PBEsol predicts that Li₃Cs₂At₅ [C2/m, monoclinic] has a computed E_g^dir of 2.752 eV.
HSE06 gives KHClI [Pm] a computed E_g^dir of 4.877 eV, a VRH shear modulus G of 2.50 GPa, a VRH Young's modulus of 6.54 GPa, a polycrystalline Poisson's ratio ν (Hill average) of 0.307, an aggregate compressional wave velocity V_P of 2.036 km s⁻¹ and an isotropic aggregate V_S of 1.075 km s⁻¹.
HSE06 predicts that B₂PAs [Pmc2₁, orthorhombic] (+1.2% biaxial strain in the (001) plane) has a computed E_g^dir of 1.708 eV, an elastic strain energy of 4.889 meV atom⁻¹ and a half-trace of the in-plane stress tensor (compression negative) of 5.084 GPa.
r2SCAN0 predicts that LuCoH6 [R-3m] has a computed E_g^dir of 4.406 eV.